Computed values

At the LAK ΔSCF on r²SCAN geometries level, a Ga atom (neighbours O at 1.83, 1.83 and 1.88 Å; H at 1.55 Å; nearest metal Zn at 2.90 Å; 1.55 Å from the defect) at an O vacancy holding one H (charge -1; as H on metal; the missing O was bonded to 1 In, 1 Ga and 2 Zn; nearest metals Ga at 2.0 Å, In at 2.1 Å, Zn at 2.3 Å, Zn at 2.4 Å and In at 3.6 Å) in InGaZnO₄ in the amorphous phase (remark: not checked against measurements; a learned potential made the glass; it may ionize in a larger cell; metals trap two of the electrons, and in HSE06 such forms are almost never as stable as charge +1; without the cell's charged background, about 0.2 eV higher per unit of positive charge) shows a core-electron binding energy shift ΔCEBE of Ga 2p from the Ga mean in the defect-free film of -0.14 eV.